Simulation summary

When Co impurity at the Σ5 (310)[001] symmetric tilt grain boundary in face-centered cubic Ir (area per solute atom of 0.94 nm²) is calculated with r2SCAN (remark: this method missed its lab check), the solute segregation energy to the lowest-energy site from a substitutional site in bulk Ir (negative if bound) is -0.04 eV.